r²SCAN gives TiRb2H6 in P-6m2, #187 a volume of 19.9 Å³ per atom.
r²SCAN predicts that Ta2CAs in P63/mmc has a magnetic moment of 0.00 μB per atom.
r2SCAN+rVV10 predicts that Tl5Cs2SbF10 in P1, #1 has a formation energy of -2.26 eV per atom.
r2SCAN+rVV10 gives CdHg2Te3 in R3m, #160 a density of 7.14 g/cm³, an energy above competing phases of 6 meV/atom and a cohesive energy of 1.99 eV/atom.